Computed values

Formula; Symmetry; Case; Functional; Remark; Result
Ti3Ir2NiSi3; P-62m; -; r2SCAN+rVV10; -; volume 13.7 Å³/atom
SrBaCdPbTe4; #2; -; PBEsol; -; volume 34.9 Å³/atom
magnesium orthovanadate; #64; Co_{V} center, 1 in every 4 substituted; SCAN; doubtful: it includes the strain energy of another functional's geometry; substitution energy 7.82 eV
SrMgPt2Sn; #119; (1 0 0)-oriented surface, film 8.7 angstroms in thickness; TM; -; density of states within about 0.2 eV of the Fermi level 0.505 states/eV per atom
In4AlAs3Sb2; #8; (0 1 0)-oriented surface, film 8.7 angstroms in thickness; HSE06; -; theoretical smallest direct gap 1.536 eV
RbGeSbBr6; #149; (11-20)-oriented surface, film 10.8 angstroms in thickness; PBEsol; -; surface energy 0.13 J/m2
W3MoS7Se; #6; W_{S}^0 center (site 5 of 7), calculated in a cell of 24 atoms; r2SCAN+rVV10; -; "net spin moment of the cell 2 μB; largest spin moment on one atom 1.259 μB"
YCuP; P-6m2; (11-20) surface, 9.7 Å film; PBEsol; -; surface energy 1.67 J/m2
Na3VBr6; #5; (1 0 0)-oriented surface, film 13.4 angstroms in thickness; r2SCAN; -; "mean distance to the nearest neighbour 2.641 Å; distance between the film's outermost nuclei 13.21 Å; shortest distance between two atoms 2.446 Å"
TeOF2; #29; -; B3LYP; -; "theoretical widest gap near the Fermi level 4.581 eV; theoretical gap between filled and empty levels 4.581 eV"
K4AgCl5; #79; (1 0 0)-oriented surface, film 19.1 angstroms in thickness; PBEsol; doubtful: this method may have relaxed the cell to another structure than the given one; ionization energy 4.97 eV
Nb5V; #12; -; PET-MAD-S 1.6 (machine-learned potential); -; bulk modulus 123 GPa
Ca5Ir2Bi; #69; Ir_{Ca}^0 center (14-fold site), 32 atoms per supercell, pure elements as reference; r2SCAN; -; formation energy 1.21 eV
V4Pt; #166; -; r2SCAN; -; volume 13.5 Å³/atom
Zn2HfO4; #12; N_{O} center (3-fold site), 1 in every 20 substituted; r2SCAN+D3(BJ)-ATM; -; "net spin moment of the cell 1 μB; largest spin moment on one atom 0.632 μB"
CuPtSb; F-43m; (110) surface, 10.7 Å film; r2SCAN; -; work function 4.79 eV